Simulation summary

Cs2SrCaBi2 (space group P21/m) / DFT-r2SCAN / magnetic moment: 0.00 μ_B/atom
Ni4O5 (space group C2/m) / PBE+U (remark: the magnetic order is undecided) / magnetic moment: 0.00 μ_B/atom
HgVCl3 (space group #63) / r2SCAN+U+rVV10 / magnetic moment: 0.00 μ_B/atom
Be3CoO4 (space group #121) / r2SCAN+U / magnetic moment: 0.00 μ_B/atom
TiV2SnH2 (space group #40) / DFT-r2SCAN / magnetic moment: 0.00 μ_B/atom
U2TaC3 (space group #166) / DFT-r2SCAN / magnetic moment: 0.00 μ_B/atom
Bi2O3 (space group P4/nmm) / optB86b-vdW / magnetic moment: 0.00 μ_B/atom
LiBe2AlS4 (space group Pmn21) / DFT-r2SCAN / magnetic moment: 0.00 μ_B/atom
MgP2H4 (space group I-4m2) / DFT-r2SCAN / magnetic moment: 0.00 μ_B/atom
Sc4Pt3Si2 (space group P-62m) / DFT-r2SCAN / magnetic moment: 0.00 μ_B/atom
MgBe2Nb2S6 (space group #6) / DFT-r2SCAN / magnetic moment: 0.00 μ_B/atom
layered LiVO2 / r2SCAN+U+rVV10 (remark: the magnetic order is undecided) / magnetic moment: 0.00 μ_B/atom